Ba3IrO5 (P42_12, No. 90)
functional: r2SCAN
largest atomic moment: 1.14 μB
magnetisation: 0.00 T
lead of parallel spins over the best other order: -1 meV per magnetic atom

AuMnNbSiSn (P2_1/m, No. 11)
functional: r2SCAN
largest atomic moment: 3.18 μB
lead of parallel spins over the best other order: -28 meV per magnetic atom

CaCu4O3 (Pc, No. 7)
functional: r2SCAN
largest atomic moment: 0.58 μB
magnetisation: 0.00 T
size of the spin polarisation at Fermi level: 0.00 %
lead of parallel spins over the best other order: -72 meV per magnetic atom

Ni2S2Te (Pmma, No. 51)
functional: r²SCAN+rVV10
largest atomic moment: 0.70 μB
magnetisation: 0.02 T
size of the spin polarisation at Fermi level: 36 %